First-principles data

Within r2SCAN+rVV10, a rock-salt CaO supercell with 1 of its 16 Ca atoms replaced by Be (fully optimized at 0 GPa, R3m space group) (remark: not checked against measurements) is found to have an effective coordination number of Be of 3, a maximum Be displacement from the ideal position of 1.04 Å and a maximum O displacement from the ideal position of 0.34 Å.